[rev-vdW-DF2] Sn2Ge2Se3Te in Pm: orientationally averaged effective hole mass (harmonic average) = 0.190 mₑ
[PBEsol+D3] CsAsSe2 in P21/c, neutral As vacancy (site 1 of 2), 32-atom cell, from the pure elements (remark: doubtful: it includes the strain energy of another functional's geometry): ΔEf = 1.29 eV
[MACE-MPA-0 (machine-learned potential)] VNbTa2O10 in Pm, no. 6: atomic volume = 17.4 A^3/atom
[revTPSS] ordered GaP0.2As0.8 (11-20) surface in R3m, no. 160, d_slab = 7.9 Å: electron affinity = 4.05 eV
[SevenNet-l3i5 (machine-learned potential)] Al3CuCo in P3m1, no. 156: atomic volume = 14.2 A^3/atom
[PBE] ZrTaC2 in P4/mmm, (110) surface, 4.6 Å film: γ_surf = 1.66 J/m^2
[PBEsol] ordered BaZr0.5Ti0.5O3 in Amm2, no. 38, neutral Ba self-interstitial (Ba(i)), supercell size: 30 atoms: maximum change in position of a host atom = 0.756 Å
[LDA] MgB2TiO6 in R-3, no. 148, neutral B vacancy (VB), 40-atom host supercell, chemical potentials taken from the elemental phases (remark: doubtful: it includes the strain energy of another functional's geometry): ΔEf = 10.80 eV
[LDA] Hf4C3N in Pm-3m, neutral O interstitial, 32-atom cell, from the pure elements (remark: doubtful: it includes the strain energy of another functional's geometry): ΔEf = -0.24 eV
[PBEsol] NiCoHfSi2 in I-4m2, no. 119: density of states within about 0.4 eV of the Fermi energy = 0.645 states/eV per atom, spin polarisation of the electronic states near the Fermi level = 0.61 %, largest local magnetic moment (spin contribution) = 0.259 Bohr magnetons
[PBE] CuCoV (010) surface in Imm2, no. 44, d_slab = 10.5 Å (remark: doubtful: it includes the strain energy of another functional's geometry): γ_surf = 2.99 J/m^2
[PBE+D3(BJ)] AlBa2Sb (010) surface in Amm2, no. 38, d_slab = 7.9 Å: density of states within about 0.2 eV of the Fermi energy = 0.990 states/eV per atom
[HSE06@PBE] Bi2Li9Sb (001) surface in Immm, no. 71, d_slab = 7.0 Å: IP = 4.39 eV
[HSE06@PBE] Si2CO6 in C2, no. 5, neutral H interstitial defect (H(i)), supercell size: 36 atoms (remark: doubtful): calculated max. energy gap near EF = 3.658 eV
[HSEsol] ordered W0.5Mo0.5Se1.5Te0.5 in Pmn21, no. 31, two-dimensional crystal, 1 ML (remark: doubtful): electron affinity = 3.90 eV
[PBEsol] WC-type MoN in P-6m2, (11-20) surface, 4.3 Å film: density of states within about 0.2 eV of the Fermi energy = 0.718 states/eV per atom
[PBE] ordered AlAs0.75P0.25 in P-43m, no. 215: me* = 0.31 mₑ
[PBEsol] AgIrTe4 (010) surface in P21/c, no. 14, d_slab = 13.2 Å: γ_surf = 0.49 J/m^2
[SevenNet-l3i5 (machine-learned potential)] Ge2N2O in Cmc21, (010) surface, 8.8 Å film: γ_surf = 1.58 J/m^2
[rev-vdW-DF2] HfSnSe4 in P2/m, sheet, 3 layers: density of states within about 0.2 eV of the Fermi energy = 0.279 states/eV per atom
[PBE] MoP in P-6m2, (11-20) surface, 6.4 Å film: work function φ = 4.67 eV
[PBEsol] ordered Al0.75In0.25N in P63mc, no. 186: calculated density = 4.516 g/cc, nearest-neighbor distance averaged over all atoms = 1.928 Å, unit cell dimension a = 6.418 Å, unit cell dimension c = 5.191 Å, mean bond length at the Al site for 4-fold coordination = 1.908 Å, mean bond length at the In site for 4-fold coordination = 2.130 Å
[RPBE] Cr3InO4Cl4, two-dimensional crystal (remark: doubtful): electron affinity = 4.84 eV
[r2SCAN] In4GaP5 in R3m: atomic volume = 24.7 A^3/atom